{"formula": "tetragonal RbNaAl₂Se₄", "sg": "I422", "xc": "r²SCAN+rVV10", "frequency of the lowest-lying optical mode [cm⁻¹]": -38, "frequency of the highest optical mode at the Γ point (LO–TO splitting included) [cm⁻¹]": 410}